1. Ga3 Ge1 Mg1 P5 in I-42d: hybrid DFT (HSE06) calculated band gap E_g 2.18 eV
2. Nb4V2Re2H in Imm2, no spin: DFT (r2SCAN) average volume per atom 14.6 A^3/atom
3. Bi8 Ca1 K3 Ni6 Sc6 Se3 Y3 in P3m1: r2SCAN+rVV10 average volume per atom 26.2 A^3/atom
4. Ga2 Ge1 Ni2 in P3m1, (11-20)-oriented surface: RPBE C adsorption energy (RPBE) 3.58 eV, CH3 adsorption energy (RPBE) 0.99 eV, ΔE(*C) − ΔE(*CH3) (GGA-RPBE) 2.59 eV
5. Al1 B2 Mg2 in Cmmm: DFT (r2SCAN) bulk elastic modulus 96 GPa
6. Ac4SiP2Se in P4/mmm: r2SCAN+rVV10 net spin moment 0.00 μB per atom
7. Al9 Ir2 in P2_1/c: DFT (r2SCAN) spin polarization of the current (negative for minority spin) 0.00 %, minimum plasma energy ħω_p over all directions 2.42 eV, intraband plasma frequency maximised over crystal directions 3.69 eV, ρλ 30.3 10⁻¹⁶ Ω m², (ρλ)_min (best transport axis) 22.6 10⁻¹⁶ Ω m², resistivity scaling figure of merit ρ_0 × λ (worst axis) 41.7 10⁻¹⁶ Ω m²
8. ordered InSb0.25As0.75 in P-43m: r2SCAN+rVV10 average volume per atom 29.7 A^3/atom
9. RbTlAt4 in I4mm, neutral Tl vacancy, Tl-rich: r2SCAN+rVV10 defect formation enthalpy ΔH_f 1.86 eV
10. Ga1 Ge1 Ir1 in F-43m: DFT (r2SCAN) density 10.83 g cm⁻³, formation energy ΔE_cp relative to the most competing phases 115 meV/atom, energy of cohesion 4.91 eV per atom, electronic density of states at the Fermi level N(E_F) 0.55 per eV per atom
11. Rb2Mg2(SO4)3 in P213: DFT (r2SCAN) E_f -2.13 eV per atom
12. CdF2·2H2O in P4_2/nmc: r2SCAN+rVV10 E_f -1.53 eV per atom
13. Se30 Ta37 in Pm: r2SCAN+D4 density 10.96 g cm⁻³, formation energy ΔE_cp relative to the most competing phases 33 meV/atom, electronic density of states at the Fermi level N(E_F) 0.42 per eV per atom
14. Ba3 Ca1 F48 P8 in Fmm2: HSE06+D3 E_f -3.05 eV per atom
15. Cu17SiP9 in I-4m2, (211) surface: DFT (r2SCAN) surface energy γ 0.88 J m-2
16. Fe2 Mo1 O12 W2 in C2/c: r2SCAN+U interstitial lithium storage capacity 35 mAh/g